{"formula": "PrTbYb2S6", "sg": "P2_1/m", "xc": "r²SCAN+rVV10", "remark": "4f levels left out", "calculated band gap [eV]": 0.00}
{"formula": "Na6CoBr8", "sg": "R-3m", "xc": "r²SCAN+U+rVV10", "hole effective mass in the ab plane [m_0]": 3.0, "c-axis hole effective mass [m_0]": 2.9}